Simulation summary

When an isolated Cu adatom on Co(0001) covered with 0.25 ML of N is calculated with RPBE (remark: the added element's arrangement is assumed), the shortest distance to an Co atom at the transition state of the lowest-barrier hop is 2.36 Å, the saddle-point height over the outermost atom of the clean surface, lowest-energy hopping path is 0.99 Å, the QTAIM (Bader) charge at the saddle point of the lowest-barrier hop is 0.25 e and the unsigned Hirshfeld spin moment of the adatom in the transition state for the easiest hop is 0.05 μB.